Computed values

A Cd dopant on a Sb site in tetragonal Rh4 Sb1 Zn3 (I4/mmm) (sublattice concentration 1/4) was studied in r2SCAN, where its lattice constant a equals 4.319 Å, its lattice constant c equals 12.09 Å, its mean distance from the doped site to its 8 nearest neighbours equals 2.702 Å and its change in volume per atom equals -0.167 %.
ZrI2Cl (Amm2) was studied in r2SCAN+D3(BJ), where its lattice constant a equals 6.424 Å, its lattice constant b equals 12.33 Å and its lattice constant c equals 7.318 Å.
A Cd dopant on a Li site in orthorhombic Cs1 H6 Li2 N3 (Cmcm) (doped with 25% cadmium) was studied in r2SCAN, where its lattice constant a equals 8.989 Å, its lattice constant b equals 11.79 Å, its lattice constant c equals 5.607 Å, its mean distance from the doped site to its 6 nearest neighbours equals 2.477 Å and its change in volume per atom equals 14.70 %.
Within r2SCAN, a Bi dopant on a Re site in a sheet of Re1 Se4 Zr1 (sublattice concentration 1/6) is found to have a lattice constant a of 7.225 Å, a lattice constant b of 12.49 Å, a height between the outermost atoms of 3.728 Å, a mean distance from the doped site to its 7 nearest neighbours of 2.976 Å and a change in area per atom of 5.290 %.
Sn substituting for P (next to 1 Al and 3 In) in In3Al2NP4 (Cm) (1 in 12) was studied in r2SCAN, where its lattice constant a equals 6.769 Å, its lattice constant b equals 19.86 Å, its lattice constant c equals 3.885 Å, its mean distance from the doped site to its 4 nearest neighbours equals 2.695 Å and its change in volume per atom equals 2.011 %.
Within r2SCAN, a Ca dopant on an Yb site in rhombohedral Pd4 Yb3 (R-3) (sublattice concentration 1/12) is found to have a lattice constant a of 13.04 Å, a lattice constant c of 5.724 Å, a mean distance from the doped site to its 10 nearest neighbours of 3.050 Å and a change in volume per atom of 0.250 %.
Within r2SCAN+D3(BJ), a vanadium dopant on a Zr site (next to 4 S and 2 Te) in monoclinic Hf2 S7 Te1 Zr2 (Pm) (sublattice concentration 1/4) is found to have a lattice constant a of 6.350 Å, a lattice constant b of 3.620 Å, a lattice constant c of 12.16 Å, a mean distance from the doped site to its 6 nearest neighbours of 2.557 Å and a change in volume per atom of -2.215 %.
Within r2SCAN, Ba2GaTe4 (P21/m) is found to have a lattice constant a of 8.190 Å, a lattice constant b of 6.769 Å and a lattice constant c of 9.895 Å.